ordered Cs0.5K0.5VS3 in P1, No. 1; r²SCAN, of the electrons alone; refraction index 2.484; optical anisotropy Δn 0.995
Li2TlYO4 in I-4m2, No. 119; r²SCAN, of the electrons alone; refraction index 2.221; optical anisotropy Δn 0.127
Na3MoO4Cl in P4/nmm; r²SCAN, of the electrons alone, at long wavelengths; refraction index 1.607; optical anisotropy Δn 0.003
Sb2Se2S in P21/m, No. 11; PBEsol, of the electrons alone, at long wavelengths; refraction index 4.209; optical anisotropy Δn 0.858
Sc3IF8 in Amm2, No. 38; r²SCAN, of the electrons alone, at long wavelengths; refraction index 1.566; optical anisotropy Δn 0.135
NaLuF4 in P21/c, No. 14; r²SCAN, of the electrons alone, at long wavelengths; refraction index 1.419; optical anisotropy Δn 0.025
LiAlMo2O8 in P-3m1, No. 164; r²SCAN, of the electrons alone, at long wavelengths; refraction index 1.837; optical anisotropy Δn 0.098
AgLaTe2 in P-421m, No. 113; r²SCAN, of the electrons alone; refraction index 2.931; optical anisotropy Δn 0.169